First-principles data

When a pair of neutral N and Cd atoms in vacuum (head-on impact, CM-frame energies, lowest electronic state obtained) is calculated with scalar-relativistic r2SCAN (remark: not checked against measurements), the minimum approach distance at an energy of 1 eV is 1.784 Å, the minimum approach distance at an energy of 3 eV is 1.589 Å, the minimum approach distance at an energy of 10 eV is 1.353 Å, the minimum approach distance at an energy of 30 eV is 1.117 Å, the minimum approach distance at an energy of 100 eV is 0.856 Å and the minimum approach distance at an energy of 300 eV is 0.644 Å.
We ran scalar-relativistic Hartree-Fock on an isolated pair of neutral Br and Pt atoms (lowest electronic state found, head-on collision, by centre-of-mass energy) (remark: not checked against measurements) and found that its minimum approach distance at an energy of 300 eV is 0.938 Å, its minimum approach distance at an energy of 1000 eV is 0.694 Å and its minimum approach distance at an energy of 3000 eV is 0.511 Å.
We ran scalar-relativistic Hartree-Fock on an isolated pair of neutral Y and Bi atoms (lowest electronic state found, head-on collision, by centre-of-mass energy) (remark: not checked against measurements) and found that its minimum approach distance at an energy of 1000 eV is 0.743 Å and its minimum approach distance at an energy of 3000 eV is 0.538 Å.
We ran scalar-relativistic CCSD(T) on a pair of neutral He and Se atoms in vacuum (head-on impact, CM-frame energies, lowest electronic state obtained) (remark: not checked against measurements) and found that its minimum approach distance at an energy of 1000 eV is 0.2336 Å and its minimum approach distance at an energy of 3000 eV is 0.1336 Å.
We ran scalar-relativistic r2SCAN on a pair of neutral F and Ni atoms in vacuum (head-on impact, CM-frame energies, lowest electronic state obtained) (remark: not checked against measurements) and found that its minimum approach distance at an energy of 1000 eV is 0.3956 Å and its minimum approach distance at an energy of 3000 eV is 0.2521 Å.
We ran scalar-relativistic MP2 on a pair of neutral Ar and Ca atoms in vacuum (head-on impact, CM-frame energies, lowest electronic state obtained) (remark: not checked against measurements) and found that its minimum approach distance at an energy of 1000 eV is 0.4673 Å and its minimum approach distance at an energy of 3000 eV is 0.3032 Å.
When a pair of neutral Fe and Tc atoms in vacuum (head-on impact, CM-frame energies, lowest electronic state obtained) is calculated with scalar-relativistic PBE0 (remark: not checked against measurements), the minimum approach distance at an energy of 1000 eV is 0.598 Å and the minimum approach distance at an energy of 3000 eV is 0.4185 Å.
When an isolated pair of neutral Zr and I atoms (lowest electronic state found, head-on collision, by centre-of-mass energy) is calculated with scalar-relativistic CCSD(T) (remark: not checked against measurements), the minimum approach distance at an energy of 30 eV is 1.575 Å, the minimum approach distance at an energy of 300 eV is 0.968 Å, the minimum approach distance at an energy of 1000 eV is 0.707 Å and the minimum approach distance at an energy of 3000 eV is 0.503 Å.
When a pair of neutral O and Se atoms in vacuum (head-on impact, CM-frame energies, lowest electronic state obtained) is calculated with scalar-relativistic CCSD(T) (remark: not checked against measurements), the minimum approach distance at an energy of 1 eV is 1.291 Å, the minimum approach distance at an energy of 3 eV is 1.251 Å, the minimum approach distance at an energy of 10 eV is 1.158 Å, the minimum approach distance at an energy of 30 eV is 1.021 Å, the minimum approach distance at an energy of 100 eV is 0.825 Å and the minimum approach distance at an energy of 300 eV is 0.613 Å.
We ran scalar-relativistic Hartree-Fock on a pair of neutral Cl and Re atoms in vacuum (head-on impact, CM-frame energies, lowest electronic state obtained) (remark: not checked against measurements; lacks spin-orbit coupling, which matters here) and found that its minimum approach distance at an energy of 1 eV is 1.856 Å, its minimum approach distance at an energy of 3 eV is 1.772 Å, its minimum approach distance at an energy of 10 eV is 1.583 Å, its minimum approach distance at an energy of 30 eV is 1.355 Å and its minimum approach distance at an energy of 100 eV is 1.074 Å.
When a pair of neutral Ca and W atoms in vacuum (head-on impact, CM-frame energies, lowest electronic state obtained) is calculated with scalar-relativistic r2SCAN (remark: not checked against measurements; lacks spin-orbit coupling, which matters here), the minimum approach distance at an energy of 1 eV is 2.053 Å, the minimum approach distance at an energy of 3 eV is 1.834 Å, the minimum approach distance at an energy of 10 eV is 1.580 Å, the minimum approach distance at an energy of 30 eV is 1.349 Å and the minimum approach distance at an energy of 100 eV is 1.074 Å.
We ran scalar-relativistic Hartree-Fock on an isolated pair of neutral Ne and Al atoms (lowest electronic state found, head-on collision, by centre-of-mass energy) (remark: not checked against measurements) and found that its minimum approach distance at an energy of 1000 eV is 0.3347 Å and its minimum approach distance at an energy of 3000 eV is 0.2024 Å.
When an isolated pair of neutral Ge and Cd atoms (lowest electronic state found, head-on collision, by centre-of-mass energy) is calculated with scalar-relativistic PBE0 (remark: not checked against measurements), the minimum approach distance at an energy of 1 eV is 2.035 Å, the minimum approach distance at an energy of 3 eV is 1.878 Å, the minimum approach distance at an energy of 10 eV is 1.636 Å, the minimum approach distance at an energy of 30 eV is 1.387 Å, the minimum approach distance at an energy of 100 eV is 1.119 Å and the minimum approach distance at an energy of 300 eV is 0.886 Å.
When a pair of neutral Mo and Xe atoms in vacuum (head-on impact, CM-frame energies, lowest electronic state obtained) is calculated with scalar-relativistic CCSD(T) (remark: not checked against measurements), the minimum approach distance at an energy of 3000 eV is 0.512 Å.
When a pair of neutral Pd and In atoms in vacuum (head-on impact, CM-frame energies, lowest electronic state obtained) is calculated with scalar-relativistic MP2 (remark: not checked against measurements), the minimum approach distance at an energy of 1 eV is 1.926 Å, the minimum approach distance at an energy of 3 eV is 1.844 Å, the minimum approach distance at an energy of 10 eV is 1.681 Å, the minimum approach distance at an energy of 30 eV is 1.478 Å, the minimum approach distance at an energy of 100 eV is 1.216 Å and the minimum approach distance at an energy of 300 eV is 0.960 Å.
We ran scalar-relativistic Hartree-Fock on a pair of neutral La and Au atoms in vacuum (head-on impact, CM-frame energies, lowest electronic state obtained) (remark: not checked against measurements) and found that its minimum approach distance at an energy of 1000 eV is 0.782 Å and its minimum approach distance at an energy of 3000 eV is 0.576 Å.
We ran scalar-relativistic ωB97M-V on a pair of neutral Cu and Cd atoms in vacuum (head-on impact, CM-frame energies, lowest electronic state obtained) (remark: not checked against measurements) and found that its minimum approach distance at an energy of 1 eV is 2.002 Å, its minimum approach distance at an energy of 3 eV is 1.841 Å, its minimum approach distance at an energy of 10 eV is 1.608 Å, its minimum approach distance at an energy of 30 eV is 1.369 Å, its minimum approach distance at an energy of 100 eV is 1.101 Å and its minimum approach distance at an energy of 300 eV is 0.853 Å.
We ran scalar-relativistic PBE0 on an isolated pair of neutral N and La atoms (lowest electronic state found, head-on collision, by centre-of-mass energy) (remark: not checked against measurements) and found that its minimum approach distance at an energy of 1 eV is 1.364 Å, its minimum approach distance at an energy of 3 eV is 1.329 Å, its minimum approach distance at an energy of 10 eV is 1.241 Å, its minimum approach distance at an energy of 30 eV is 1.104 Å, its minimum approach distance at an energy of 100 eV is 0.901 Å and its minimum approach distance at an energy of 300 eV is 0.676 Å.
We ran scalar-relativistic ωB97M-V on a pair of neutral Nb and Ru atoms in vacuum (head-on impact, CM-frame energies, lowest electronic state obtained) (remark: not checked against measurements) and found that its minimum approach distance at an energy of 1 eV is 1.610 Å, its minimum approach distance at an energy of 3 eV is 1.565 Å, its minimum approach distance at an energy of 10 eV is 1.465 Å, its minimum approach distance at an energy of 30 eV is 1.316 Å, its minimum approach distance at an energy of 100 eV is 1.106 Å and its minimum approach distance at an energy of 300 eV is 0.902 Å.
When a pair of neutral Mn and Kr atoms in vacuum (head-on impact, CM-frame energies, lowest electronic state obtained) is calculated with scalar-relativistic MP2 (remark: not checked against measurements), the minimum approach distance at an energy of 1 eV is 2.453 Å, the minimum approach distance at an energy of 3 eV is 2.035 Å, the minimum approach distance at an energy of 10 eV is 1.642 Å, the minimum approach distance at an energy of 30 eV is 1.331 Å, the minimum approach distance at an energy of 100 eV is 1.039 Å and the minimum approach distance at an energy of 300 eV is 0.803 Å.
We ran scalar-relativistic LDA on an isolated Pd⁰–Pd⁰ atom pair (head-on impact, CM-frame energies, lowest electronic state obtained) (remark: not checked against measurements) and found that its minimum approach distance at an energy of 1 eV is 1.880 Å, its minimum approach distance at an energy of 3 eV is 1.791 Å, its minimum approach distance at an energy of 10 eV is 1.622 Å, its minimum approach distance at an energy of 30 eV is 1.419 Å, its minimum approach distance at an energy of 100 eV is 1.164 Å and its minimum approach distance at an energy of 300 eV is 0.924 Å.
We ran scalar-relativistic Hartree-Fock on an isolated pair of neutral Li and Te atoms (lowest electronic state found, head-on collision, by centre-of-mass energy) (remark: not checked against measurements) and found that its minimum approach distance at an energy of 1000 eV is 0.3375 Å and its minimum approach distance at an energy of 3000 eV is 0.2044 Å.
When a pair of neutral B and Ba atoms in vacuum (head-on impact, CM-frame energies, lowest electronic state obtained) is calculated with scalar-relativistic MP2 (remark: not checked against measurements), the minimum approach distance at an energy of 1 eV is 1.907 Å, the minimum approach distance at an energy of 3 eV is 1.717 Å, the minimum approach distance at an energy of 10 eV is 1.446 Å, the minimum approach distance at an energy of 30 eV is 1.184 Å, the minimum approach distance at an energy of 100 eV is 0.890 Å and the minimum approach distance at an energy of 300 eV is 0.636 Å.
When a pair of neutral Li and Zn atoms in vacuum (head-on impact, CM-frame energies, lowest electronic state obtained) is calculated with scalar-relativistic CCSD(T) (remark: not checked against measurements), the minimum approach distance at an energy of 1000 eV is 0.266 Å and the minimum approach distance at an energy of 3000 eV is 0.1576 Å.